Calculated properties

intermetallic Pd6AuCu in P4/mmm, -1.2% strain applied along the [001] axis; EAM (force field); volume 14.7 Å³ per atom
LaZnGe in P63/mmc; optB86b-vdW; volume 23.0 Å³ per atom
1T-ZrTe2 in P-3m1, +1% uniaxial strain along [11-20]; HSE06+D3(BJ); computed band gap 0.00 eV
intermetallic Co2Ru4Ni6Cu3 in C2/m, -2.25% [010] uniaxial strain, lateral dimensions fixed; DFT-r2SCAN; net moment 0.46 μB per atom